| Compound | Space group | Method | Remark | Magnetization M [μ_B/atom] |
|---|---|---|---|---|
| monoclinic intermetallic Ta₄NbFe | C2/m, monoclinic | HSE06 | - | 0.2 |
| cubic lead iron niobium oxide (Pb₂FeNbO₆) | Fm3̄m, cubic | r2SCAN | not the ground state | 0.5 |